Mo₃Si [Pm3̄n], rhenium dopant on a molybdenum site by RPBE on r²SCAN geometries (remark: not checked against measurements) => heat of solution of rhenium (references: bulk Re and bulk Mo) 0.45 eV
bare Cu(100), ordered monolayer of the phosphonic acid C11H23O3P (R-PO(OH)2 → RPO3H* + ½ H2, R = undec-10-enyl), 5.26 molecules per nm², 2 per cell by rev-vdW-DF2 (remark: this kind of calculation missed its lab check; such tilts were far too large; a proton has passed between the heads, so the equation gives their average form) => avg. tail tilt vs. surface normal 24.5 °
CH₃NCH adsorbed on the Al/Cu-terminated (101) surface of θ-CuAl₂ by rev-vdW-DF2 (remark: this method missed its lab check) => E_f [CH₄(g)/NH₃(g)/H₂(g) reference] 2.08 eV
initially bare Mo(211), after adsorbing 8.3 Br per nm², 0.97 nm² cell by r²SCAN+rVV10 (remark: r2SCAN+rVV10's magnetism here may be an artefact) => mean atoms-in-molecules (AIM) charge by Bader partitioning for added Br with Mo coordination number 3 -0.51 e, mean length of the Br-Mo bonds formed by added Br with Mo coordination number 3 2.686 Å